Calculated properties

TaRhCoPt (Pmmm), -1% uniaxial strain along [001] / PBEsol / density of electronic states g(E) within roughly 0.2 eV on either side of the Fermi level 0.528 states/eV per atom / average electron speed at the Fermi level 3.282 10⁵ m/s / degree of spin polarisation around E_F -20.50 % / maximum local spin moment 0.655 μ_B / magnetocrystalline anisotropy energy (MAE, easy axis positive) 0.002 meV/atom / uniaxial magnetocrystalline anisotropy constant K_u (positive for easy axis) 0.021 MJ/m³
rhombohedral IrSe2 (iridium selenide) (#166) / rev-vdW-DF2 (remark: doubtful: the average over energy may be far from the value at the Fermi level itself, and can even change the other way) / density of electronic states g(E) within roughly 0.2 eV on either side of the Fermi level 0.932 states/eV per atom
rhombohedral Nb3Mo3GaGe (niobium molybdenum gallium germanide) (#146), on the lattice of Nb3Mo3SnGe / PBEsol / density of electronic states g(E) within roughly 0.2 eV on either side of the Fermi level 0.677 states/eV per atom / Hill shear modulus 94.94 GPa / Young's modulus (Voigt–Reuss–Hill average) 242.4 GPa / C11 303.7 GPa / C12 115.1 GPa / C13 125.4 GPa
orthorhombic ZrSe3 (zirconium selenide) (#63), -2% biaxial strain in the (010) plane / rev-vdW-DF2 / density of electronic states g(E) within roughly 0.2 eV on either side of the Fermi level 0.204 states/eV per atom / strain-induced change in total energy 5.859 meV/atom / mean in-plane stress σ_∥ (positive = tensile) -1.962 GPa
Ta3Nb3Pt2 (Pmm2) / r2SCAN / density of electronic states g(E) within roughly 0.2 eV on either side of the Fermi level 1.121 states/eV per atom / Hill shear modulus 99.32 GPa / Young's modulus (Voigt–Reuss–Hill average) 260.1 GPa / Poisson's ratio ν_H in the Hill approximation 0.310 / polycrystalline longitudinal sound velocity 4.970 km/s / aggregate shear-wave velocity V_S 2.610 km/s
rhombohedral NbS2 (niobium sulfide) (#166), +1.5% uniaxial strain along [1-100] / HSE06+D3(BJ) / density of electronic states g(E) within roughly 0.2 eV on either side of the Fermi level 0.482 states/eV per atom / average electron speed at the Fermi level 5.435 10⁵ m/s / strain-induced change in total energy 2.297 meV/atom / longitudinal stress in uniaxial tension (+) or compression (−) 2.397 GPa
rhombohedral As2CrSe6 (#146), +0.8% biaxial strain in the (0001) plane / r2SCAN+rVV10 / density of electronic states g(E) within roughly 0.2 eV on either side of the Fermi level 0.569 states/eV per atom / degree of spin polarisation around E_F 75.37 % / maximum local spin moment 2.935 μ_B / strain-induced change in total energy 0.557 meV/atom / mean in-plane stress σ_∥ (positive = tensile) 0.504 GPa
Au2Pb3 (P63/mmc) / r2SCAN / density of electronic states g(E) within roughly 0.2 eV on either side of the Fermi level 0.473 states/eV per atom
Ti2CuAl2 (R3m), -2% uniaxial strain along [0001] / r2SCAN / density of electronic states g(E) within roughly 0.2 eV on either side of the Fermi level 0.634 states/eV per atom / strain-induced change in total energy 4.724 meV/atom / longitudinal stress in uniaxial tension (+) or compression (−) -4.819 GPa
tetragonal Pb4HgTe5 (lead mercury telluride) (#139), +2% biaxial strain in the (001) plane / r2SCAN (remark: doubtful: the average over energy may be far from the value at the Fermi level itself, and can even change the other way) / density of electronic states g(E) within roughly 0.2 eV on either side of the Fermi level 0.165 states/eV per atom
hexagonal Hf6Sn2As (hafnium tin arsenide) (#189) / PBEsol / density of electronic states g(E) within roughly 0.2 eV on either side of the Fermi level 0.432 states/eV per atom / Hill shear modulus 59.60 GPa / Young's modulus (Voigt–Reuss–Hill average) 155.6 GPa / C11 214.3 GPa / C12 82.75 GPa / C13 112.1 GPa
trigonal GaInSSe2 (#156) / MN15-L / density of electronic states g(E) within roughly 0.2 eV on either side of the Fermi level 0.077 states/eV per atom
tetragonal YCuSi (yttrium copper silicide) (#129), at 1.5 GPa / PBEsol / density of electronic states g(E) within roughly 0.2 eV on either side of the Fermi level 0.384 states/eV per atom
IrSnTe4 (P2/m) / SCAN / density of electronic states g(E) within roughly 0.2 eV on either side of the Fermi level 0.347 states/eV per atom
cubic La6LuGaO (lanthanum lutetium gallium oxide) (#216) / LAK / density of electronic states g(E) within roughly 0.2 eV on either side of the Fermi level 0.918 states/eV per atom
TiGa2 (Cmmm), +2.4% uniaxial strain along [010], other dimensions held / PBEsol / density of electronic states g(E) within roughly 0.2 eV on either side of the Fermi level 0.438 states/eV per atom / strain-induced change in total energy 4.652 meV/atom / longitudinal stress in uniaxial tension (+) or compression (−) 4.479 GPa
Mg2Pt4B (Cmmm), -1% biaxial strain in the (001) plane / HSE06 (remark: doubtful: differences from other cells or methods may come from unequal k-meshes, smearings or other settings) / density of electronic states g(E) within roughly 0.2 eV on either side of the Fermi level 0.223 states/eV per atom
NiZr4N5 (I4/m) / optB88-vdW / density of electronic states g(E) within roughly 0.2 eV on either side of the Fermi level 0.455 states/eV per atom / degree of spin polarisation around E_F -43.16 % / maximum local spin moment 1.046 μ_B
tetragonal intermetallic Mg3Co4Ga (#123), on the lattice of Mg3Rh4Ga / r2SCAN (remark: doubtful: the cells may be in different spin or electronic states, so their differences needn't come from the stated change) / density of electronic states g(E) within roughly 0.2 eV on either side of the Fermi level 0.565 states/eV per atom / degree of spin polarisation around E_F -43.35 % / maximum local spin moment 1.632 μ_B
tetragonal intermetallic LaAgIn5 (#123), -2.25% biaxial strain in the (001) plane / MS-B86bl (remark: doubtful) / density of electronic states g(E) within roughly 0.2 eV on either side of the Fermi level 0.419 states/eV per atom
Ni2AuZn (I4/mmm), -1.5% biaxial strain in the (001) plane / r2SCAN (remark: doubtful: the average over energy may be far from the value at the Fermi level itself, and can even change the other way) / density of electronic states g(E) within roughly 0.2 eV on either side of the Fermi level 0.835 states/eV per atom
tetragonal GePPd5 (#123) / PBEsol / density of electronic states g(E) within roughly 0.2 eV on either side of the Fermi level 0.431 states/eV per atom / Hill shear modulus 55.69 GPa / Young's modulus (Voigt–Reuss–Hill average) 152.2 GPa / C11 252.9 GPa / C12 188.7 GPa / C13 140.9 GPa
cubic MnRhCoSi (manganese rhodium cobalt silicide) (#216), -3% biaxial strain in the (001) plane / HSE06 / density of electronic states g(E) within roughly 0.2 eV on either side of the Fermi level 0.200 states/eV per atom / degree of spin polarisation around E_F 71.54 % / maximum local spin moment 3.764 μ_B
PbZnBiH (P3m1) / PBEsol / density of electronic states g(E) within roughly 0.2 eV on either side of the Fermi level 0.111 states/eV per atom
rhombohedral Hf2AlN (hafnium aluminum nitride) (#166), on the lattice of Hf2GaN / r2SCAN / density of electronic states g(E) within roughly 0.2 eV on either side of the Fermi level 0.313 states/eV per atom / average electron speed at the Fermi level 5.953 10⁵ m/s
Hf4Ru3Co (Pmmm), +1% biaxial strain in the (001) plane / PBEsol / density of electronic states g(E) within roughly 0.2 eV on either side of the Fermi level 0.545 states/eV per atom / degree of spin polarisation around E_F 22.14 % / maximum local spin moment 0.488 μ_B / strain-induced change in total energy 3.154 meV/atom / mean in-plane stress σ_∥ (positive = tensile) 3.094 GPa
tetragonal intermetallic ScIrCo2 (#123) / v2-sregTM (remark: doubtful: a missing or small moment may come from starting with too little spin, or none) / density of electronic states g(E) within roughly 0.2 eV on either side of the Fermi level 1.285 states/eV per atom / average electron speed at the Fermi level 2.881 10⁵ m/s
Nb4Ag3 (P6/mmm), on the lattice of Nb4Cu3 / r2SCAN / density of electronic states g(E) within roughly 0.2 eV on either side of the Fermi level 0.817 states/eV per atom / Hill shear modulus 93.54 GPa / Young's modulus (Voigt–Reuss–Hill average) 255.4 GPa / C11 479.7 GPa / C12 302.3 GPa / C13 195.5 GPa
tetragonal Ni4InSn2Sb (nickel indium tin antimonide) (#139) / r2SCAN+rVV10 / density of electronic states g(E) within roughly 0.2 eV on either side of the Fermi level 0.615 states/eV per atom
monoclinic intermetallic AuAg (#11) / HSE06 / density of electronic states g(E) within roughly 0.2 eV on either side of the Fermi level 0.219 states/eV per atom
D019 Ti3Sn (P63/mmc), +1% biaxial strain in the (0001) plane / TASK (remark: doubtful: the average over energy may be far from the value at the Fermi level itself, and can even change the other way) / density of electronic states g(E) within roughly 0.2 eV on either side of the Fermi level 0.957 states/eV per atom
tetragonal AsCaCuF (#129), +1% uniaxial strain along [100] / PBEsol / density of electronic states g(E) within roughly 0.2 eV on either side of the Fermi level 0.426 states/eV per atom / strain-induced change in total energy 0.560 meV/atom / longitudinal stress in uniaxial tension (+) or compression (−) 0.429 GPa